Calculated properties

When the reaction O-H* + Ru(EtCp)2 → O-Ru(EtCp)* + EtCpH (Ru(EtCp)2 = bis(ethylcyclopentadienyl)ruthenium) at a full inhibitor layer of pivalic acid (bound by tBuCOOH + OH* → C5H9O2* + H2O; 0.7 per nm²) on methylated amorphous SiO2 (a model of SiOCH), with 2.8 Si-CH3 and 1.4 OH per nm² (1.45 nm² cell, gas at 10 Pa) is calculated with transition-state theory on ωB97M-V//r²SCAN+rVV10 (remark: not checked against measurements; one patch of a glass that a learned potential made; the slab may have a lower form; with estimated vibrations), the log10 of the site-normalized net reaction rate in s⁻¹ at 150 °C, with competing channels neglected is -24.6, the log10 of the site-normalized net reaction rate in s⁻¹ at 250 °C, with competing channels neglected is -20.1 and the log10 of the site-normalized net reaction rate in s⁻¹ at 350 °C, with competing channels neglected is -17.0.
We ran transition-state theory on optB88-vdW//r²SCAN+rVV10 on the reaction HfCp(OMe)3 → C8H13HfO3* + H* (by C-H scission; HfCp(OMe)3 = (cyclopentadienyl)trimethoxohafnium) at a full inhibitor layer of (dimethylamino)trimethylsilane (bound by SiMe3(NMe2) → SiC5H14N* + ½ H2; 1.9 per nm²) on clean (0001) facet of Ru (1.57 nm² cell, gas at 10 Pa) (remark: not checked against measurements; assumes that the H is carried off; the inhibitors move aside, over an unknown barrier; with estimated vibrations) and found that its log10 of the site-normalized net reaction rate in s⁻¹ at 150 °C, with competing channels neglected is -11.3, its log10 of the site-normalized net reaction rate in s⁻¹ at 250 °C, with competing channels neglected is -10.3 and its log10 of the site-normalized net reaction rate in s⁻¹ at 350 °C, with competing channels neglected is -9.6.
When the reaction [C4H9O3P]H* + Hf(NMe2)4 → [C4H9O3P]Hf(NMe2)3* + HNMe2 (Hf(NMe2)4 = tetrakis(dimethylamido)hafnium) at a full inhibitor layer of butylphosphonic acid (bound by BuPO3H2 + OH* → PC4H10O3* + H2O; 5.4 per nm²) on a-Al2O3 with an OH site density of 7.2 sites/nm² (1.11 nm² cell, gas at 10 Pa) is calculated with transition-state theory on rev-vdW-DF2//r²SCAN+rVV10 (remark: not checked against measurements; a chelated product may be lower; a product has no bond to the surface, and might desorb; from a constrained structure, not a true saddle; one patch of a glass that a learned potential made; other bonds change too; the reference layer relaxed to a lower form; the slab has a lower form; the top may be a constrained point on the way into the layer; with estimated vibrations), the log10 of the site-normalized net reaction rate in s⁻¹ at 150 °C, with competing channels neglected is -12.8, the log10 of the site-normalized net reaction rate in s⁻¹ at 250 °C, with competing channels neglected is -11.4 and the log10 of the site-normalized net reaction rate in s⁻¹ at 350 °C, with competing channels neglected is -10.4.
When the reaction [C5H7O2]* + Ru(EtCp)(dmpd) → dmpd* + [C5H7O2]Ru(EtCp) (Ru(EtCp)(dmpd) = (2,4-dimethylpentadienyl)(ethylcyclopentadienyl)ruthenium) at a full inhibitor layer of acetylacetone (enol) (bound by Hacac + NH2* → C5H7O2* + NH3; 3.4 per nm²), less one molecule per cell, on amorphous Si3N4 film surface with NH2 and NH site densities of 4.3 and 4.3 nm⁻², respectively (1.16 nm² cell, gas at 10 Pa) is calculated with transition-state theory on HSE06-D3(BJ)//r²SCAN+rVV10 (remark: not checked against measurements; crowded by its periodic images; from a constrained structure, not a true saddle; its edge-sharing tetrahedra may be unusually reactive; one patch of a glass that a learned potential made; the final products' energy is unknown; the slab has a lower form; with estimated vibrations), the log10 of the site-normalized net reaction rate in s⁻¹ at 150 °C, with competing channels neglected is -78.4, the log10 of the site-normalized net reaction rate in s⁻¹ at 250 °C, with competing channels neglected is -63.6 and the log10 of the site-normalized net reaction rate in s⁻¹ at 350 °C, with competing channels neglected is -53.5.
We ran transition-state theory on optB88-vdW//r²SCAN+rVV10 on the reaction [C2H3O2]* + Mo(PhEt)2 → [C2H3O2]Mo(PhEt)* + PhEt (Mo(PhEt)2 = bis(ethylbenzene)molybdenum) at a full inhibitor layer of acetic acid (bound by AcOH → C2H3O2* + ½ H2; 7.4 per nm²), less one molecule per cell, on clean (110) facet of W (1.48 nm² cell, gas at 10 Pa) (remark: not checked against measurements; from a constrained structure, not a true saddle; the top may be a constrained point on the way into the layer; the true top may be higher; with estimated vibrations) and found that its log10 of the site-normalized net reaction rate in s⁻¹ at 150 °C, with competing channels neglected is -31.5, its log10 of the site-normalized net reaction rate in s⁻¹ at 250 °C, with competing channels neglected is -26.0 and its log10 of the site-normalized net reaction rate in s⁻¹ at 350 °C, with competing channels neglected is -22.3.